Simulation summary

When an O atom (bonded to 3 Ga; 3.09 Å from the defect) at interstitial H (charge -1; as H on metal; nearest metals Zn at 1.6 Å, Zn at 1.7 Å, Ga at 2.7 Å, Zn at 3.0 Å and Ga at 3.5 Å) in amorphous Ga-Zn oxide (Ga:Zn = 1:2) is calculated with HSE06 on r2SCAN geometries (remark: such values missed their lab check; a learned potential made the glass; usually not the lowest form at this charge; includes a lasting rearrangement of the glass), the quadrupole coupling C_Q of ¹⁷O is 6.15 MHz.

We ran r2SCAN on an O atom (bonded to 2 In, 1 Ga and 1 Zn; 2.91 Å from the defect) at an O vacancy with one H 2.1 Å away (charge -1; as H on metal; the missing O was bonded to 1 In, 1 Ga and 1 Zn; the metals nearest to the vacant site are Zn at 1.5 Å, Ga at 1.6 Å, In at 2.4 Å, Ga at 3.1 Å and Zn at 3.3 Å) in amorphous multicomponent oxide with In, Ga and Zn cations in a mole ratio of 1:3:2 (remark: such values missed their lab check; a learned potential made the glass; the structure isn't a minimum in HSE06; metals trap two of the electrons, and in HSE06 such forms are almost never as stable as charge +1) and found that its quadrupole coupling C_Q of ¹⁷O is 2.49 MHz and its field-gradient asymmetry η is 0.82.

We ran r2SCAN on an O atom (bonded to 1 In, 1 Ga and 1 Zn at 1.81 to 2.13 Å) in amorphous multicomponent oxide with In, Ga and Zn cations in a mole ratio of 3:2:1 (defect-free, quenched sample 7) (remark: such values missed their lab check; a learned potential made the glass) and found that its quadrupole coupling C_Q of ¹⁷O is 4.87 MHz and its field-gradient asymmetry η is 0.85.

We ran LAK on r2SCAN geometries on an O atom (bonded to 3 In; 3.98 Å from the defect) at interstitial H (charge -1; as H on metal; nearest metals Zn at 1.6 Å, Zn at 1.7 Å, In at 2.9 Å, In at 2.9 Å and Zn at 3.0 Å) in amorphous In-Ga-Zn oxide (In:Ga:Zn = 1:1:4) (remark: such values missed their lab check; a learned potential made the glass; usually not the lowest form at this charge) and found that its quadrupole coupling C_Q of ¹⁷O is 3.64 MHz.

We ran r2SCAN on an O atom (bonded to 2 Ga and 1 Zn; 3.70 Å from the defect) at interstitial H (charge +1; as a hydroxyl; nearest metals Ga at 2.4 Å, Ga at 2.5 Å, Ga at 2.9 Å, Ga at 3.1 Å and Zn at 3.3 Å) in amorphous GaZnO_x (Ga/Zn = 5/1) (remark: such values missed their lab check; a learned potential made the glass) and found that its quadrupole coupling C_Q of ¹⁷O is 4.80 MHz and its field-gradient asymmetry η is 0.80.

When an O atom (bonded to 2 In and 2 Zn; 3.31 Å from the defect) at interstitial H (charge -1; as a hydroxyl; nearest metals Zn at 2.3 Å, In at 2.4 Å, Zn at 2.5 Å, Zn at 2.6 Å and In at 3.1 Å) in amorphous In-Zn oxide (In:Zn = 1:2) is calculated with r2SCAN (remark: such values missed their lab check; a learned potential made the glass; it may ionize in a larger cell; metals trap two of the electrons, and in HSE06 such forms are almost never as stable as charge +1; includes a lasting rearrangement of the glass), the quadrupole coupling C_Q of ¹⁷O is 2.60 MHz and the field-gradient asymmetry η is 0.73.

When an O atom (bonded to 1 In and 2 Ga; 3.24 Å from the defect) at an O vacancy holding two H (charge 0; as two H on metals; the missing O was bonded to 1 In and 2 Ga; nearest metals Ga at 2.0 Å, In at 2.0 Å, Ga at 2.4 Å, Ga at 3.0 Å and Ga at 3.2 Å) in amorphous In-Ga oxide (In:Ga = 1:5) is calculated with LAK on r2SCAN geometries (remark: such values missed their lab check; a learned potential made the glass), the quadrupole coupling C_Q of ¹⁷O is 5.74 MHz.

We ran LAK on r2SCAN geometries on an O atom (bonded to 4 Zn; 2.58 Å from the defect) at interstitial H (charge -1; as H on metal; nearest metals Zn at 1.6 Å, Zn at 1.7 Å, Zn at 2.4 Å, Zn at 2.4 Å and Zn at 3.0 Å) in amorphous GaZnO_x (Ga/Zn = 1/5) (remark: such values missed their lab check; a learned potential made the glass; usually not the lowest form at this charge) and found that its quadrupole coupling C_Q of ¹⁷O is 2.59 MHz.

We ran r2SCAN on an O atom (bonded to 2 In and 1 Ga; 3.48 Å from the defect) at an O vacancy (charge 0; the missing O was bonded to 1 In and 2 Ga; nearest metals Ga at 1.5 Å, In at 1.6 Å, Ga at 2.6 Å, Ga at 3.3 Å and In at 3.4 Å) in amorphous InGaO_x (In/Ga = 1/1) (remark: such values missed their lab check; a learned potential made the glass) and found that its quadrupole coupling C_Q of ¹⁷O is 6.40 MHz and its field-gradient asymmetry η is 0.54.

We ran LAK on r2SCAN geometries on an O atom (bonded to 2 In and 2 Ga; 2.44 Å from the defect) at an O vacancy holding one H (charge +1; as H on metal; the missing O was bonded to 2 In and 2 Ga; nearest metals Ga at 1.9 Å, Ga at 2.4 Å, In at 2.4 Å, In at 2.8 Å and In at 3.4 Å) in amorphous multicomponent oxide with In, Ga and Zn cations in a mole ratio of 2:3:1 (remark: such values missed their lab check; a learned potential made the glass) and found that its quadrupole coupling C_Q of ¹⁷O is 3.11 MHz.

When an O atom (bonded to 2 Ga and 1 Zn; 3.03 Å from the defect) at interstitial H (charge -1; as H on metal; nearest metals Ga at 1.5 Å, Zn at 2.2 Å, Ga at 2.7 Å, Ga at 3.2 Å and Zn at 3.7 Å) in amorphous GaZnO_x (Ga/Zn = 2/1) is calculated with LAK on r2SCAN geometries (remark: such values missed their lab check; a learned potential made the glass; usually not the lowest form at this charge), the quadrupole coupling C_Q of ¹⁷O is 3.58 MHz.

We ran HSE06 on r2SCAN geometries on an O atom (bonded to 2 In and 2 Ga; 3.25 Å from the defect) at interstitial H (charge -1; as a hydroxyl; nearest metals In at 2.5 Å, In at 2.5 Å, In at 2.5 Å, Ga at 2.9 Å and Ga at 3.1 Å) in amorphous In-Ga oxide (In:Ga = 1:2) (remark: such values missed their lab check; a learned potential made the glass; metals trap two of the electrons, and in HSE06 such forms are almost never as stable as charge +1; includes a lasting rearrangement of the glass) and found that its quadrupole coupling C_Q of ¹⁷O is 2.90 MHz.

When an O atom (bonded to 2 In and 2 Zn; 3.29 Å from the defect) at an O vacancy holding one H (charge -1; as H on metal; the missing O was bonded to 3 In and 1 Ga; nearest metals In at 2.0 Å, Ga at 2.1 Å, In at 2.2 Å, In at 2.2 Å and Zn at 3.3 Å) in amorphous In-Ga-Zn oxide (In:Ga:Zn = 3:1:2) is calculated with LAK on r2SCAN geometries (remark: such values missed their lab check; a learned potential made the glass; it may ionize in a larger cell; metals trap two of the electrons, and in HSE06 such forms are almost never as stable as charge +1), the quadrupole coupling C_Q of ¹⁷O is 2.35 MHz.

When an O atom (bonded to 1 In, 1 Ga and 1 Zn; 2.92 Å from the defect) at an O vacancy (charge 0; the missing O was bonded to 4 In; nearest metals In at 1.8 Å, In at 2.1 Å, In at 2.4 Å, In at 2.6 Å and In at 3.8 Å) in amorphous multicomponent oxide with In, Ga and Zn cations in a mole ratio of 3:1:1 is calculated with HSE06 on r2SCAN geometries (remark: such values missed their lab check; a learned potential made the glass), the quadrupole coupling C_Q of ¹⁷O is 4.82 MHz.

When an O atom (bonded to 3 In and 1 Zn at 1.95 to 2.25 Å) in amorphous multicomponent oxide with In, Ga and Zn cations in a mole ratio of 4:1:1 (defect-free, quenched sample 5) is calculated with r2SCAN (remark: such values missed their lab check; a learned potential made the glass), the quadrupole coupling C_Q of ¹⁷O is 4.54 MHz and the field-gradient asymmetry η is 0.72.

We ran r2SCAN on an O atom (bonded to 4 In; 3.89 Å from the defect) at an O vacancy holding two H (charge +2; as one H on metal and a hydroxyl; the missing O was bonded to 2 In and 2 Ga; nearest metals Ga at 1.8 Å, In at 2.4 Å, Ga at 2.4 Å, In at 2.4 Å and Ga at 3.4 Å) in amorphous InGaO_x (In/Ga = 3/1) (remark: such values missed their lab check; a learned potential made the glass) and found that its quadrupole coupling C_Q of ¹⁷O is -1.97 MHz and its field-gradient asymmetry η is 0.78.

We ran r2SCAN on an O atom (bonded to 2 In and 1 Ga; to 2 In, 1 Ga and 1 Zn without the defect; 2.71 Å from the defect) at interstitial H (charge -1; as H on metal; nearest metals Zn at 1.6 Å, In at 2.0 Å, Zn at 2.7 Å, Zn at 2.8 Å and Zn at 3.1 Å) in amorphous In-Ga-Zn oxide (In:Ga:Zn = 4:2:3) (remark: such values missed their lab check; a learned potential made the glass; usually not the lowest form at this charge; includes a lasting rearrangement of the glass; the sign means little, as η is near 1) and found that its quadrupole coupling C_Q of ¹⁷O is 3.89 MHz and its field-gradient asymmetry η is 0.97.

When an O atom (bonded to 2 In and 2 Zn at 1.96 to 2.33 Å) in amorphous In-Zn oxide (In:Zn = 1:1) (defect-free, quenched sample 7) is calculated with r2SCAN (remark: such values missed their lab check; a learned potential made the glass), the quadrupole coupling C_Q of ¹⁷O is 1.12 MHz and the field-gradient asymmetry η is 0.26.

We ran HSE06 on r2SCAN geometries on an O atom (bonded to 2 In, 1 Ga and 1 Zn; 3.27 Å from the defect) at an O vacancy (charge 0; the missing O was bonded to 2 In and 1 Ga; nearest metals In at 1.5 Å, Ga at 1.7 Å, Zn at 2.5 Å, In at 2.7 Å and Ga at 3.0 Å) in amorphous InGaZnO4 of low density (4.75 g/cm³) (remark: such values missed their lab check; a learned potential made the glass; includes a lasting rearrangement of the glass) and found that its quadrupole coupling C_Q of ¹⁷O is 4.43 MHz.

When an O atom (bonded to 4 Zn; 3.89 Å from the defect) at an O vacancy holding two H (charge +2; as one H on metal and a hydroxyl; the missing O was bonded to 1 In and 3 Zn; nearest metals In at 1.9 Å, Zn at 2.2 Å, Zn at 2.2 Å, Zn at 2.3 Å and In at 3.3 Å) in amorphous InZnO_x (In/Zn = 1/3) is calculated with LAK on r2SCAN geometries (remark: such values missed their lab check; a learned potential made the glass), the quadrupole coupling C_Q of ¹⁷O is 3.31 MHz.

When an O atom (bonded to 2 In and 1 Zn; 3.51 Å from the defect) at an O vacancy (charge 0; the missing O was bonded to 4 Zn; nearest metals Zn at 1.5 Å, Zn at 1.6 Å, Zn at 1.7 Å, Zn at 2.9 Å and Zn at 3.2 Å) in amorphous multicomponent oxide with In, Ga and Zn cations in a mole ratio of 5:1:6 is calculated with LAK on r2SCAN geometries (remark: such values missed their lab check; a learned potential made the glass; the sign means little, as η is near 1), the quadrupole coupling C_Q of ¹⁷O is 4.42 MHz.

When an O atom (bonded to 1 In, 1 Ga and 1 Zn; 3.30 Å from the defect) at interstitial H (charge -1; as a hydroxyl; nearest metals Zn at 2.3 Å, Zn at 2.4 Å, In at 2.4 Å, Zn at 2.5 Å and Ga at 3.3 Å) in amorphous In-Ga-Zn oxide (In:Ga:Zn = 2:1:2) is calculated with HSE06 on r2SCAN geometries (remark: such values missed their lab check; a learned potential made the glass; it may ionize in a larger cell; metals trap two of the electrons, and in HSE06 such forms are almost never as stable as charge +1), the quadrupole coupling C_Q of ¹⁷O is 4.57 MHz.

When an O atom (bonded to 3 In and 1 Zn at 1.94 to 2.44 Å) in amorphous multicomponent oxide with In, Ga and Zn cations in a mole ratio of 2:1:3 (defect-free, quenched sample 7) is calculated with HSE06 on r2SCAN geometries (remark: such values missed their lab check; a learned potential made the glass), the quadrupole coupling C_Q of ¹⁷O is 4.45 MHz.

When an O atom (bonded to 4 Zn; 3.38 Å from the defect) at interstitial H (charge -1; as H on metal; nearest metals Zn at 1.6 Å, Zn at 1.7 Å, Zn at 2.9 Å, Zn at 3.2 Å and Zn at 3.2 Å) in amorphous InZnO_x (In/Zn = 1/5) is calculated with HSE06 on r2SCAN geometries (remark: such values missed their lab check; a learned potential made the glass; usually not the lowest form at this charge; includes a lasting rearrangement of the glass), the quadrupole coupling C_Q of ¹⁷O is 1.54 MHz.